Computed values

r²SCAN predicts that MnFe7 [Im-3m] has a Mn 3d projected DOS at the Fermi level (states/eV per Mn atom) of 0.58 and a Fe 3d projected DOS at the Fermi level (states/eV per Fe atom) of 0.51.
r²SCAN gives La2Ni3CuGe4 [P-4m2] a La 5d projected DOS at the Fermi level (states/eV per La atom) of 0.56, a La 4f projected DOS at the Fermi level (states/eV per La atom) of 0.084, a Ni 3d projected DOS at the Fermi level (states/eV per Ni atom) of 0.53, a Cu 3d projected DOS at the Fermi level (states/eV per Cu atom) of 0.13, a Ge 4s projected DOS at the Fermi level (states/eV per Ge atom) of 0.041 and a Ge 4p projected DOS at the Fermi level (states/eV per Ge atom) of 0.33.
r²SCAN predicts that Y2Ni3PtGa2 [P3m1] has an Y 4d projected DOS at the Fermi level (states/eV per Y atom) of 0.51, a Ni 3d projected DOS at the Fermi level (states/eV per Ni atom) of 0.40, a Pt 5d projected DOS at the Fermi level (states/eV per Pt atom) of 0.18, a Ga 4s projected DOS at the Fermi level (states/eV per Ga atom) of 0.033 and a Ga 4p projected DOS at the Fermi level (states/eV per Ga atom) of 0.56.
r²SCAN predicts that Rh6Al2B [Fm-3m] has a Rh 4d projected DOS at the Fermi level (states/eV per Rh atom) of 0.69, an Al 3p projected DOS at the Fermi level (states/eV per Al atom) of 0.11 and a B 2p projected DOS at the Fermi level (states/eV per B atom) of 0.19.
r²SCAN gives ScInSn2 [P4/mmm] a Sc 3d projected DOS at the Fermi level (states/eV per Sc atom) of 0.91, an In 5s projected DOS at the Fermi level (states/eV per In atom) of 0.081, an In 5p projected DOS at the Fermi level (states/eV per In atom) of 0.26, a Sn 5s projected DOS at the Fermi level (states/eV per Sn atom) of 0.075 and a Sn 5p projected DOS at the Fermi level (states/eV per Sn atom) of 0.32.
r²SCAN predicts that Ba2BiRhO6 [Fm-3m] has a Ba 5d projected DOS at the Fermi level (states/eV per Ba atom) of 0.089, a Bi 6s projected DOS at the Fermi level (states/eV per Bi atom) of 0.099, a Bi 6p projected DOS at the Fermi level (states/eV per Bi atom) of 0.044, a Rh 4d projected DOS at the Fermi level (states/eV per Rh atom) of 2.69 and an O 2p projected DOS at the Fermi level (states/eV per O atom) of 0.39.
r²SCAN predicts that L12 NbZn3 has a Nb 4d projected DOS at the Fermi level (states/eV per Nb atom) of 1.00 and a Zn 3d projected DOS at the Fermi level (states/eV per Zn atom) of 0.013.
r²SCAN gives RhPt6Sn [P4/mmm] a Rh 4d projected DOS at the Fermi level (states/eV per Rh atom) of 1.56, a Pt 5d projected DOS at the Fermi level (states/eV per Pt atom) of 0.93, a Sn 5s projected DOS at the Fermi level (states/eV per Sn atom) of 0.068 and a Sn 5p projected DOS at the Fermi level (states/eV per Sn atom) of 0.13.
r²SCAN gives Ta3FeRu2 [P4/mmm] a Ta 5d projected DOS at the Fermi level (states/eV per Ta atom) of 0.55, a Fe 3d projected DOS at the Fermi level (states/eV per Fe atom) of 0.39 and a Ru 4d projected DOS at the Fermi level (states/eV per Ru atom) of 0.44.
r²SCAN predicts that Mn6Co5Ir [Immm] has a Mn 3d projected DOS at the Fermi level (states/eV per Mn atom) of 0.59, a Co 3d projected DOS at the Fermi level (states/eV per Co atom) of 0.64 and an Ir 5d projected DOS at the Fermi level (states/eV per Ir atom) of 0.68.
r²SCAN predicts that Ti3Zn7 [C2/m] has a Ti 3d projected DOS at the Fermi level (states/eV per Ti atom) of 1.11 and a Zn 3d projected DOS at the Fermi level (states/eV per Zn atom) of 0.012.
r²SCAN predicts that SrCo2In5 [Immm] has a Sr 4d projected DOS at the Fermi level (states/eV per Sr atom) of 0.17, a Co 3d projected DOS at the Fermi level (states/eV per Co atom) of 0.44, an In 5s projected DOS at the Fermi level (states/eV per In atom) of 0.029 and an In 5p projected DOS at the Fermi level (states/eV per In atom) of 0.19.
r²SCAN predicts that SrAg2InGa [Imm2] has a Sr 4d projected DOS at the Fermi level (states/eV per Sr atom) of 0.51, an Ag 4d projected DOS at the Fermi level (states/eV per Ag atom) of 0.055, an In 5s projected DOS at the Fermi level (states/eV per In atom) of 0.055, an In 5p projected DOS at the Fermi level (states/eV per In atom) of 0.40, a Ga 4s projected DOS at the Fermi level (states/eV per Ga atom) of 0.045 and a Ga 4p projected DOS at the Fermi level (states/eV per Ga atom) of 0.60.
r²SCAN predicts that Ta2MnRh [P4/mmm] has a Ta 5d projected DOS at the Fermi level (states/eV per Ta atom) of 0.71, a Mn 3d projected DOS at the Fermi level (states/eV per Mn atom) of 0.29 and a Rh 4d projected DOS at the Fermi level (states/eV per Rh atom) of 0.50.
r²SCAN predicts that RbK3(O2)3 [R-3c] has an O 2p projected DOS at the Fermi level (states/eV per O atom) of 1.45.
r²SCAN gives SrAu2Al2 [P4/nmm] a Sr 4d projected DOS at the Fermi level (states/eV per Sr atom) of 0.58, an Au 5d projected DOS at the Fermi level (states/eV per Au atom) of 0.092 and an Al 3p projected DOS at the Fermi level (states/eV per Al atom) of 0.55.
r²SCAN predicts that SrPa4O10 [I4/mmm] has a Sr 4d projected DOS at the Fermi level (states/eV per Sr atom) of 0.078, a Pa 6d projected DOS at the Fermi level (states/eV per Pa atom) of 0.056, a Pa 5f projected DOS at the Fermi level (states/eV per Pa atom) of 1.14 and an O 2p projected DOS at the Fermi level (states/eV per O atom) of 0.015.
r2SCAN+rVV10 predicts that Ta2CSeS [P3m1] has a Ta 5d projected DOS at the Fermi level (states/eV per Ta atom) of 0.29, a C 2p projected DOS at the Fermi level (states/eV per C atom) of 0.065, a Se 4p projected DOS at the Fermi level (states/eV per Se atom) of 0.17 and a S 3p projected DOS at the Fermi level (states/eV per S atom) of 0.11.
r²SCAN predicts that MgPdPt [Pm] has a Pd 4d projected DOS at the Fermi level (states/eV per Pd atom) of 0.28 and a Pt 5d projected DOS at the Fermi level (states/eV per Pt atom) of 0.51.
r²SCAN predicts that Ni2Sn5 [C2/c] has a Ni 3d projected DOS at the Fermi level (states/eV per Ni atom) of 0.40, a Sn 5s projected DOS at the Fermi level (states/eV per Sn atom) of 0.084 and a Sn 5p projected DOS at the Fermi level (states/eV per Sn atom) of 0.28.
r²SCAN predicts that LaZn2Al [Amm2] has a La 5d projected DOS at the Fermi level (states/eV per La atom) of 0.62, a La 4f projected DOS at the Fermi level (states/eV per La atom) of 0.059, a Zn 3d projected DOS at the Fermi level (states/eV per Zn atom) of 0.008 and an Al 3p projected DOS at the Fermi level (states/eV per Al atom) of 0.24.
r2SCAN+rVV10 gives NiPtSe4 [P2/m] a Ni 3d projected DOS at the Fermi level (states/eV per Ni atom) of 0.44, a Pt 5d projected DOS at the Fermi level (states/eV per Pt atom) of 0.14 and a Se 4p projected DOS at the Fermi level (states/eV per Se atom) of 0.31.
r²SCAN predicts that Ti3Si [I4/mmm] has a Ti 3d projected DOS at the Fermi level (states/eV per Ti atom) of 0.84 and a Si 3p projected DOS at the Fermi level (states/eV per Si atom) of 0.17.
r²SCAN gives ScHf2Ni4Ge2Si2 [Immm] a Sc 3d projected DOS at the Fermi level (states/eV per Sc atom) of 0.90, a Hf 5d projected DOS at the Fermi level (states/eV per Hf atom) of 0.48, a Ni 3d projected DOS at the Fermi level (states/eV per Ni atom) of 0.75, a Ge 4s projected DOS at the Fermi level (states/eV per Ge atom) of 0.013, a Ge 4p projected DOS at the Fermi level (states/eV per Ge atom) of 0.18 and a Si 3p projected DOS at the Fermi level (states/eV per Si atom) of 0.36.